HoPS in #62, at T = 300 K / r²SCAN / cubic-to-harmonic force ratio in percent at classical thermal displacements: 17 / percent 4-phonon contribution to τ⁻¹ of heat-carrying phonons: 5 / tunnelling contribution as a percentage of thermal conductivity: 3